transition-state theory on PBEsol predicts that one Mg adatom at the A step of Rh(111), the step with a square microfacet (remark: the same calculation in r2SCAN+rVV10 missed its lab check on barriers; the prefactor is assumed, and may be tenfold off) has a frequency per pathway of exchange descent at the step edge at 25 °C of 1.8e-05 s⁻¹, a frequency per pathway of exchange descent at the step edge at 100 °C of 0.050 s⁻¹, a frequency per pathway of exchange descent at the step edge at 250 °C of 430 s⁻¹ and a frequency per pathway of exchange descent at the step edge at 400 °C of 65000 s⁻¹.
transition-state theory on RPBE with r2SCAN+rVV10's prefactor gives one Au adatom at the A step of Mg(0001), the step with a square microfacet (remark: the same calculation in r2SCAN+rVV10 missed its lab check on barriers; the adatom is metastable, as it's lower once it enters or rearranges the surface; the prefactor is assumed, and may be tenfold off; only a scale, as the barrier is under 3 kT) a frequency per pathway of exchange descent at the step edge at 25 °C of 2e+11 s⁻¹, a frequency per pathway of exchange descent at the step edge at 100 °C of 2.7e+11 s⁻¹, a frequency per pathway of exchange descent at the step edge at 250 °C of 3.8e+11 s⁻¹ and a frequency per pathway of exchange descent at the step edge at 400 °C of 4.5e+11 s⁻¹.
transition-state theory on r2SCAN+rVV10 with PBEsol's prefactor predicts that one Zr adatom at the A step of Pt(111), the step with a square microfacet (remark: this method missed its lab check on barriers; the adatom is metastable, as it's lower once it enters or rearranges the surface; the slab's magnetism may be an artefact; the prefactor is assumed, and may be tenfold off; only a scale, as the barrier is under 3 kT) has a frequency per pathway of exchange descent at the step edge at 25 °C of 5e+11 s⁻¹, a frequency per pathway of exchange descent at the step edge at 100 °C of 7.1e+11 s⁻¹, a frequency per pathway of exchange descent at the step edge at 250 °C of 1.1e+12 s⁻¹ and a frequency per pathway of exchange descent at the step edge at 400 °C of 1.3e+12 s⁻¹.
transition-state theory on PBEsol with r2SCAN+rVV10's prefactor gives an isolated Ir adatom at an Zn-alloyed B-type step edge on Ir(111) (Zn in alternate edge sites) (remark: the same calculation in r2SCAN+rVV10 missed its lab check on barriers; the adatom is metastable, as it's lower once it enters or rearranges the surface; the added element's arrangement is assumed; the prefactor is assumed, and may be tenfold off) a frequency per pathway of exchange descent at the step edge at 25 °C of 1100 s⁻¹, a frequency per pathway of exchange descent at the step edge at 100 °C of 83000 s⁻¹, a frequency per pathway of exchange descent at the step edge at 250 °C of 1.1e+07 s⁻¹ and a frequency per pathway of exchange descent at the step edge at 400 °C of 1.7e+08 s⁻¹.
transition-state theory on RPBE with r2SCAN+rVV10's prefactor gives a stepped Au(100) surface with a single Ru adatom at a close-packed step (remark: the same calculation in r2SCAN+rVV10 missed its lab check on barriers; the adatom is metastable, as it's lower once it enters or rearranges the surface; the prefactor is assumed, and may be tenfold off) a frequency per pathway of exchange descent at the step edge at 25 °C of 1.8e+11 s⁻¹.
transition-state theory on PBEsol gives a single Ni adatom at a close-packed step of Nb(110) (remark: the same calculation in r2SCAN+rVV10 missed its lab check on barriers; the prefactor is assumed, and may be tenfold off) a frequency per pathway of exchange descent at the step edge at 25 °C of 4100 s⁻¹, a frequency per pathway of exchange descent at the step edge at 100 °C of 220000 s⁻¹, a frequency per pathway of exchange descent at the step edge at 250 °C of 2.1e+07 s⁻¹ and a frequency per pathway of exchange descent at the step edge at 400 °C of 2.6e+08 s⁻¹.
transition-state theory on PBEsol with r2SCAN+rVV10's prefactor gives one Mg adatom at the A step of Al(111), the step with a square microfacet (remark: the same calculation in r2SCAN+rVV10 missed its lab check on barriers; the prefactor is assumed, and may be tenfold off) a frequency per pathway of exchange descent at the step edge at 25 °C of 2.1e+10 s⁻¹ and a frequency per pathway of exchange descent at the step edge at 100 °C of 4.9e+10 s⁻¹.